Simulation summary

Within r²SCAN+rVV10, a free-standing (001) slab of polar orthorhombic (Pca21) HfO2 with 2 cation layers (polar axis along c, 2 H2O adsorbed on each surface and 1 H⁺ transferred from the positive to the negative surface per 26 Å² cell) (remark: not checked against measurements) is found to have a ⟨q_Bader⟩ of cations in cation layer 1 (numbered from the surface that P points to) of 2.67 e and a ⟨q_Bader⟩ of cations in cation layer 2 (numbered from the surface that P points to) of 2.67 e.
Within r²SCAN+rVV10, a free-standing (001) film of 6 cation layers cut from antipolar orthorhombic (Pbca) ZrO2 (indexed on a 10.1 × 5.3 × 5.1 Å cell, at +1.5% biaxial strain, bare) (remark: not checked against measurements) is found to have a cation Bader charge averaged over cation layer 1 on both sides (layer 1 = outermost) of 2.59 e, a cation Bader charge averaged over cation layer 2 on both sides (layer 1 = outermost) of 2.67 e and a cation Bader charge averaged over cation layer 3 on both sides (layer 1 = outermost) of 2.68 e.
Within r²SCAN+rVV10, a free-standing (011) film of 8 cation layers cut from polar orthorhombic (Pca21) Hf0.5Zr0.5O2 (polar axis c, Hf and Zr in alternate planes, at -3% biaxial strain, with 1 × (OH⁻ added on the positive face and H⁺ added on the negative face) per 35 Å² cell) (remark: not checked against measurements) is found to have a ⟨q_Bader⟩ of cations in cation layer 1 (numbered from the surface that P points to) of 2.61 e, a ⟨q_Bader⟩ of cations in cation layer 2 (numbered from the surface that P points to) of 2.64 e, a ⟨q_Bader⟩ of cations in cation layer 3 (numbered from the surface that P points to) of 2.66 e, a ⟨q_Bader⟩ of cations in cation layer 4 (numbered from the surface that P points to) of 2.66 e, a ⟨q_Bader⟩ of cations in cation layer 5 (numbered from the surface that P points to) of 2.66 e and a ⟨q_Bader⟩ of cations in cation layer 6 (numbered from the surface that P points to) of 2.66 e.